{"formula": "TiN", "sg": "Fm-3m", "case": "free-standing 0.59 nm diameter [100] nanowire, 12 atoms per repeat, as Ti6N6", "xc": "RPBE on rescaled r²SCAN geometries", "remark": "this method missed its lab check on elements' work functions", "work function [eV]": 2.60}
{"formula": "V_O in TiN(001)/m-ZrO2(010)/TiN(001) with 5.5 additional O/nm²", "case": "interface #2, 4.2 Å from the electrode's outermost atomic layer, in the monoclinic phase of ZrO2, CN = 3 (Zr), 9.2×10¹³/cm²", "xc": "HSE06 hybrid DFT", "remark": "one site in one model; not checked against measurements", "defect formation energy at the electrode Fermi level, referenced to O2 molecules [eV]": 4.32, "scavenging energy to move this site's O into the electrode (negative if favourable), on an inner site of the electrode's N, which is pushed towards the interface or into it [eV]": 3.40, "ΔE_scav for O from this site into a N vacancy already present in the electrode (< 0 favourable) [eV]": -0.13, "ΔE for O transfer from this site to the nearest interface (negative = exothermic) [eV]": 2.72}
{"formula": "amorphous indium gallium oxide with an atomic In:Ga ratio of 3:1", "case": "O atom (bonded to 3 In and 1 Ga; 2.73 Å from the defect) at an O vacancy holding one H (charge -1; as H on metal; the missing O was bonded to 3 In and 1 Ga; nearest metals In at 2.1 Å, Ga at 2.2 Å, In at 2.5 Å, In at 2.7 Å and In at 3.7 Å)", "xc": "LAK on r²SCAN geometries", "remark": "such values missed their lab check; a learned potential made the glass; it may ionize in a larger cell; metals trap two of the electrons, and in HSE06 such forms are almost never as stable as charge +1", "oxygen-17 quadrupolar coupling C_Q [MHz]": 0.92}
{"formula": "α-quartz SiO2", "sg": "P3_221, trigonal", "case": "F_{i}–H_{i} center, N↑ − N↓ equivalent to 1 μB at q = -1 and 0 μB at q = -2", "xc": "r2SCAN meta-GGA", "remark": "one charge is never the lowest (negative U); the pair isn't bound at some charges", "generalised configuration coordinate offset ΔQ between the -1 and -2 charge states [amu^½ Å]": 3.55, "ΔR_max between charge states -1 and -2 [Å]": 0.34}
{"formula": "amorphous InGaZnO4 quenched at 270 K/ps", "case": "Ga atom (bonded to 4 O; 3.94 Å from the defect) at interstitial H (charge -1; as H on metal; nearest metals In at 1.8 Å, Zn at 2.0 Å, Zn at 2.5 Å, Ga at 3.2 Å and Zn at 3.2 Å)", "xc": "r2SCAN meta-GGA", "remark": "such values missed their lab check; a learned potential made the glass; usually not the lowest form at this charge; includes a lasting rearrangement of the glass", "C_Q(⁷¹Ga) [MHz]": 18.4, "asymmetry parameter η of the electric field gradient tensor": 0.63}
{"formula": "a-InGaZnO (In:Ga:Zn = 1:2:1)", "case": "In atom (bonded to 5 O; 3.47 Å from the defect) at interstitial H (charge -1; as a hydroxyl; nearest metals In at 2.6 Å, Ga at 2.6 Å, In at 2.6 Å, Ga at 2.9 Å and Ga at 3.3 Å)", "xc": "r2SCAN meta-GGA", "remark": "such values missed their lab check, which had only other elements; a learned potential made the glass; metals trap two of the electrons, and in HSE06 such forms are almost never as stable as charge +1; includes a lasting rearrangement of the glass; the sign means little, as η is near 1", "C_Q (e²qQ/h) of ¹¹⁵In [MHz]": -209, "asymmetry parameter η of the electric field gradient tensor": 0.90}
{"formula": "C2H4 on the Si/Ti-terminated (0001) surface of Ti5Si3", "xc": "rev-vdW-DF2", "remark": "the program warned about an electronic state", "change in zero-point energy upon adsorption [eV]": 0, "net atoms-in-molecules (AIM) charge of the adsorbate [e]": -0.90, "work function change upon adsorption at one adsorbate per 1.44 nm² [eV]": -0.07, "largest harmonic frequency of the adsorbed species [1/cm]": 3072}
{"formula": "a-TiO2 with an OH site density of 4.1 sites/nm²", "case": "reaction [C4H9S]* + Ti(NMe2)4 → NMe2* + [C4H9S]Ti(NMe2)3 (Ti(NMe2)4 = tetrakis(dimethylamido)titanium) at a full inhibitor layer of butanethiol (bound by BuSH + OH* → C4H9S* + H2O; 2.7 per nm²), less one molecule per cell,, 1.46 nm² periodic slab, gas held at 10 Pa", "xc": "transition-state theory on r²SCAN+rVV10", "remark": "not checked against measurements; no saddle was found; one patch of a glass that a learned potential made; the adsorbed product is only the whole precursor, with a bridging ligand; the products lie above the transition state; with estimated vibrations", "common logarithm of the net per-site reaction rate in s⁻¹ at 150 °C, competition from other reactions ignored": 0.9, "common logarithm of the net per-site reaction rate in s⁻¹ at 250 °C, competition from other reactions ignored": 3.0, "common logarithm of the net per-site reaction rate in s⁻¹ at 350 °C, competition from other reactions ignored": 3.1}
{"formula": "aqueous reaction Si(CH3)2(OCH2CH3)(CH2OC(O)(C(CH3)(=CH2))) + H2O → Si(OH)(CH3)2(CH2OC(O)(C(CH3)(=CH2))) + CH3CH2OH", "case": "1 mol dm⁻³ in pure water, undissociated forms, no explicit solvent", "xc": "PBE0-D3(BJ)/SMD//B3LYP-D4", "remark": "checked against only a few measurements", "Gibbs free energy of reaction at 25 °C [kJ/mol]": -10.9}
{"formula": "amorphous SiOₓ with x = 1.75 (modelled as Si40O70)", "case": "reaction Si-O + HF → Si-F + H-O of one molecule with one Si-O bond, at one 1.65 Å bond picked for a low transition state, with the attacked Si bonded to 3 O and 1 Si, and the leaving O to 2 Si at an angle of 135° to the bond", "xc": "r²SCAN on r²SCAN+rVV10 geometries", "remark": "not checked against measurements; the glass is a bond-switching model", "energy of the pre-reaction complex relative to the gas-phase molecule and the bare glass [eV]": -0.38}
{"formula": "In-site-doped InP (F-43m) with 6.1×10²⁰ Ge atoms per cm³ (3.12% of that sublattice)", "case": "periodic impurities in the neutral charge state, lattice vectors from r2SCAN+rVV10 before doping", "xc": "r2SCAN meta-GGA", "remark": "not checked against measurements", "average relative lattice constant change expected on relaxing the supercell [%]": -0.078, "ratio of linear lattice strain to dopant concentration, ε/N [Å3]": -1.28, "calculated strain-only band gap change ΔEg on doping [eV]": 0.014}
{"formula": "HNEt2 adsorbed on Si(100)-(2×1), with one H on each dimer atom", "case": "intact molecule, surface coverage 0.85 nm^-2", "xc": "r²SCAN+rVV10", "remark": "not checked against measurements", "energy of adsorption, negative when adsorption is favorable [eV]": -0.35}